Computed values

DFT (r2SCAN) run on Ca2Pt2Sn [Immm, No. 71] finished: D(E_F) with spin-orbit interaction = 0.47 per eV per atom
r2SCAN+rVV10 run on Ni2FeTe6 [C2/m, No. 12] finished: D(E_F) with spin-orbit interaction = 0.42 per eV per atom
DFT (r2SCAN) run on FePd4Au3 [P4/mmm, No. 123] finished: D(E_F) with spin-orbit interaction = 0.33 per eV per atom
DFT (r2SCAN) run on Cu5Au5Al2 [C2/m, No. 12] finished: D(E_F) with spin-orbit interaction = 0.31 per eV per atom
DFT (r2SCAN) run on TaZn2Ga [P4/mmm] finished: D(E_F) with spin-orbit interaction = 0.19 per eV per atom
DFT (r2SCAN) run on LaRhIrSnP [P4/nmm, No. 129] finished: D(E_F) with spin-orbit interaction = 0.36 per eV per atom
DFT (r2SCAN) run on La3RhAu2 [C2/m, No. 12] finished: D(E_F) with spin-orbit interaction = 0.56 per eV per atom
DFT (r2SCAN) run on HfTaTc2 [Fm-3m, No. 225] finished: D(E_F) with spin-orbit interaction = 0.76 per eV per atom
DFT (r2SCAN) run on HfZr3W8 [R3m] finished: D(E_F) with spin-orbit interaction = 0.42 per eV per atom, cohesive energy per atom with spin-orbit coupling (SOC) = 7.10 eV/atom
DFT (r2SCAN) run on Ag6Au5Sb [Immm, No. 71] finished: D(E_F) with spin-orbit interaction = 0.27 per eV per atom
DFT (r2SCAN) run on Zr2PtAl2 [P4/mbm, No. 127] finished: D(E_F) with spin-orbit interaction = 0.32 per eV per atom, cohesive energy per atom with spin-orbit coupling (SOC) = 5.56 eV/atom
DFT (r2SCAN) run on Ca2ScHfAs4 [P2/m] finished: D(E_F) with spin-orbit interaction = 0.28 per eV per atom
DFT (r2SCAN) run on WPt6Cu [P4/mmm, No. 123] finished: D(E_F) with spin-orbit interaction = 0.59 per eV per atom, cohesive energy per atom with spin-orbit coupling (SOC) = 5.52 eV/atom
DFT (r2SCAN) run on Hf4ZrGa [C2/m, No. 12] finished: D(E_F) with spin-orbit interaction = 0.87 per eV per atom
DFT (r2SCAN) run on La7Sn3N2 [Cmmm] finished: D(E_F) with spin-orbit interaction = 0.56 per eV per atom
DFT (r2SCAN) run on Hf2Pt3 [Cmcm, No. 63] finished: D(E_F) with spin-orbit interaction = 0.44 per eV per atom, cohesive energy per atom with spin-orbit coupling (SOC) = 6.66 eV/atom
DFT (r2SCAN) run on TaPd2Zn [P4/mmm, No. 123] finished: D(E_F) with spin-orbit interaction = 0.46 per eV per atom
r2SCAN+rVV10 run on Ba3Pt2Sb3 [Cmcm] finished: D(E_F) with spin-orbit interaction = 0.41 per eV per atom
DFT (r2SCAN) run on Sc2Pt9Ga [P4/mmm, No. 123] finished: D(E_F) with spin-orbit interaction = 0.68 per eV per atom
DFT (r2SCAN) run on Y2Ir3Al5 [Cmc2_1, No. 36] finished: D(E_F) with spin-orbit interaction = 0.48 per eV per atom, cohesive energy per atom with spin-orbit coupling (SOC) = 5.41 eV/atom
DFT (r2SCAN) run on HfAu3 [Pmmn] finished: D(E_F) with spin-orbit interaction = 0.40 per eV per atom
DFT (r2SCAN) run on MnAu14Zn [Amm2] finished: D(E_F) with spin-orbit interaction = 0.32 per eV per atom
r2SCAN+rVV10 run on Ag8BiTe6 [R-3, No. 148] finished: D(E_F) with spin-orbit interaction = 0.42 per eV per atom
DFT (r2SCAN) run on Sc6AuIn3 [P2_1/m, No. 11] finished: D(E_F) with spin-orbit interaction = 0.55 per eV per atom
r2SCAN+rVV10 run on Ac4BiTe3 [I4/mmm, No. 139] finished: D(E_F) with spin-orbit interaction = 0.51 per eV per atom
DFT (r2SCAN) run on Mn2PdPt3 [Pmc2_1, No. 26] finished: D(E_F) with spin-orbit interaction = 0.45 per eV per atom
DFT (r2SCAN) run on Cr2Ru5Ir [Amm2, No. 38] finished: D(E_F) with spin-orbit interaction = 0.57 per eV per atom, cohesive energy per atom with spin-orbit coupling (SOC) = 5.52 eV/atom
DFT (r2SCAN) run on Au3GaSn [P2_1/m, No. 11] finished: D(E_F) with spin-orbit interaction = 0.34 per eV per atom
r2SCAN+rVV10 run on Ag2MgSbSe4 [I-4, No. 82] finished: D(E_F) with spin-orbit interaction = 0.47 per eV per atom
DFT (r2SCAN) run on TaCuGe [Pnma, No. 62] finished: D(E_F) with spin-orbit interaction = 0.06 per eV per atom
DFT (r2SCAN) run on Ir3Ga2S2 [R-3m] finished: D(E_F) with spin-orbit interaction = 0.55 per eV per atom
DFT (r2SCAN) run on Mg3RhPt2 [P4/mmm, No. 123] finished: D(E_F) with spin-orbit interaction = 0.25 per eV per atom, cohesive energy per atom with spin-orbit coupling (SOC) = 4.19 eV/atom